First-principles data

(10-14)-oriented NiCl2 surface, reaction Ni(PMe3)* + 2 Cl* → Ni vacancy + NiCl2(PMe3)(g) at a top Ni atom (originally bonded to 5 Cl), 1.44 nm² cell
functional: RPBE//r²SCAN+rVV10
remark: not checked against measurements; a structure isn't fully relaxed; another spin state is close in energy
ΔE_des of the etch product: 0.80 eV

amorphous Al2O3 surface with an F coverage of 7.2 nm⁻², reaction Al(CO)2* + 3 F* → Al vacancy + AlF3(CO)2(g) at a top Al atom (originally bonded to 2 O and 2 F), 1.11 nm² cell
functional: rev-vdW-DF2//r²SCAN+rVV10
remark: not checked against measurements; a state may be metastable; one patch of a glass that a learned potential made; the surface is metastable, as it has a lower form
ΔE_des of the etch product: 1.37 eV

β-ZrF4(100) surface, reaction Zr(OCH3)2* + 2 F* → Zr vacancy + ZrF2(OCH3)2(g) at a top Zr atom (originally bonded to 6 F), 1.54 nm² cell
functional: rev-vdW-DF2//r²SCAN+rVV10
remark: not checked against measurements; a state may be metastable
ΔE_des of the etch product: 3.15 eV

α-AlF3(01-12) plus one AlF3 unit, reaction Al(Me2amd)2* + F* → AlF(Me2amd)2(g) (Me2amd = N,N'-dimethylacetamidinate) at the added Al atom (originally bonded to 5 F), 1.92 nm² cell
functional: r²SCAN+rVV10
remark: not checked against measurements; a state may be metastable
ΔE_des of the etch product: 3.85 eV